First-principles data

Formula, Symmetry, System, Method, Remark, Highest optical phonon frequency at Γ [1/cm]
B5N4Sb, Imm2, -, GFN1-xTB (tight binding), without LO-TO splitting, 1021
GaSiSb, P-3m1, in the unit cell of GaGeSb, HSE06, without LO-TO splitting, 396